DFT results

We ran r²SCAN on the tetragonal Be<sub>2</sub>CoNi (1 0 2) surface (#123) (ISPIN = 1) and found that its work function φ is 4.40 eV. Measurements on Fe2O3 (trigonal, R-3c) find a formation enthalpy of -824 kJ/mol. When monoclinic Fe<sub>2</sub>O<sub>3</sub> (#15) is calculated with r²SCAN+U, the formation energy per atom is -1.66 eV/atom. When tetragonal H<sub>4</sub>Na<sub>2</sub>Pd (#139) (carriers: electrons) is calculated with PBEsol, with the gap widened to HSE06's, the ion-clamped dielectric constant (E<sub>g</sub> increased to the HSE06 value) is 3.2 and the static relative permittivity ε<sub>r</sub> with the bandgap opened to match HSE06 is 6.5. We ran Boltzmann equation in PET-OMat, on a structure that the potential relaxed and DFT didn't on rhombohedral MgO<sub>2</sub>V (#166) (temperature: 300) and found that its off-diagonal share of the lattice thermal conductivity at 300 K in an MLIP-based BTE calculation is 0.84 %, its 4-phonon scattering normalised by total scattering for heat-transporting modes at 300 K (phonon Boltzmann equation, MLFF) is 12.9 %, its Λ<sub>50</sub> at 300 K (phonon BTE, MLIP) is 20.8 nm, its κ<sub>lat</sub> (a axis, 300 K, MLIP-BTE) is 25.39 W m⁻¹ K⁻¹, its lattice thermal conductivity along the b axis at 300 K from the Boltzmann transport equation with a machine-learning potential is 25.39 W m⁻¹ K⁻¹ and its lattice thermal conductivity κ<sub>L</sub> in the c direction at 300 K from the phonon BTE with a machine learning interatomic potential is 19.41 W m⁻¹ K⁻¹. We ran r²SCAN+rVV10 on monoclinic BiF<sub>3</sub>Hg<sub>2</sub>O<sub>3</sub>Ta (#7) and found that its spectral width of the transparent region above the lowest plasmon frequency is 2.03 eV, its energy width of the hyperbolic regime is 1.90 eV, its C* is 23, its color coordinate L* is 61, its a* value is 8 and its CIELAB b* is 22. We ran r²SCAN on rhombohedral Be<sub>2</sub>CGa (#166) and found that its net spin moment is 0.00 μB per atom. We ran r²SCAN on the orthorhombic CGaNb<sub>3</sub> (0 1 1) surface (#63) and found that its γ<sub>surf</sub> is 2.54 J/m². We ran r²SCAN on WMoN4 (P-6m2) and found that its formation energy per atom is -0.39 eV/atom.